* RhGaF6 in R-3: r2SCAN shifted to the HSE06 gap refractive index for 589 nm light polarised normal to the c axis 1.67, index of refraction for c-polarized light (589 nm) 1.69
* KGaC2O6 in R-3: r2SCAN shifted to the HSE06 gap refractive index for 589 nm light polarised normal to the c axis 1.69, index of refraction for c-polarized light (589 nm) 1.51
* Sr2OClF in C2/m: r2SCAN shifted to the HSE06 gap refractive index (589 nm, 19° from c) 1.64, nb(589 nm) 1.67, refractive index at 589 nm in a direction 58° from the a axis 1.69
* ZrAgTeO6 in C2/c: r2SCAN shifted to the HSE06 gap nb(589 nm) 2.33, refractive index (589 nm, 42° from c) 2.46, refractive index at 589 nm in a direction 44° from the a axis 4.08
* NiMgF6 in R-3m: r2SCAN+U+rVV10 shifted to the HSE06 gap refractive index for 589 nm light polarised normal to the c axis 1.65, index of refraction for c-polarized light (589 nm) 1.79
* IrBiS in Pca21: r2SCAN shifted to the HSE06 gap n (E ∥ a, λ = 589 nm) 5.26, nb(589 nm) 5.42, index of refraction for c-polarized light (589 nm) 5.06
* NpY3Rb4S8 in R-3m: r2SCAN+rVV10 shifted to the HSE06 gap refractive index for 589 nm light polarised normal to the c axis 2.52, index of refraction for c-polarized light (589 nm) 2.14
* GdKSeS in R3m: r2SCAN+rVV10 shifted to the HSE06 gap refractive index for 589 nm light polarised normal to the c axis 2.44, index of refraction for c-polarized light (589 nm) 2.27
* NpLiKBr5 in C2/c: r2SCAN+rVV10 shifted to the HSE06 gap refractive index at 589 nm for light polarized nearly perpendicular to the ab plane 1.73, nb(589 nm) 1.75, refractive index at 589 nm in a direction 7° from the a axis 1.76
* C44H30N4 in P-1: r2SCAN+rVV10 shifted to the HSE06 gap principal refractive index at 589 nm (40° from b) 1.70, refractive index at 589 nm in a direction 45° from the a axis 3.31, refractive index (589 nm, 24° from c) 5.85
* ZnK3H5 in I4/mcm: r2SCAN shifted to the HSE06 gap refractive index for 589 nm light polarised normal to the c axis 1.71, index of refraction for c-polarized light (589 nm) 1.72
* C5H13N3O4S in P-1: r2SCAN+rVV10 shifted to the HSE06 gap refractive index at 589 nm in a direction 10° from the a axis 1.53, refractive index at 589 nm for light polarized nearly perpendicular to the ab plane 1.83, principal refractive index at 589 nm (30° from b) 1.89
* C12H8Br2GeN2 in C2/c: r2SCAN+rVV10 shifted to the HSE06 gap refractive index at 589 nm in a direction 28° from the a axis 2.05, nb(589 nm) 2.17, refractive index (589 nm, 28° from c) 2.41
* TiCs2Br4Cl2 in C2/m: r2SCAN+rVV10 shifted to the HSE06 gap refractive index at 589 nm in a direction 24° from the a axis 2.06, refractive index (589 nm, 23° from c) 2.19, nb(589 nm) 2.20
* VUSe3 in Pnma: r2SCAN shifted to the HSE06 gap n (E ∥ a, λ = 589 nm) 2.72, nb(589 nm) 3.44, index of refraction for c-polarized light (589 nm) 3.09
* NiCaH3BP2O10 in C2/c: r2SCAN+U shifted to the HSE06 gap refractive index (589 nm, 47° from c) 1.63, nb(589 nm) 1.65, refractive index at 589 nm in a direction 20° from the a axis 1.67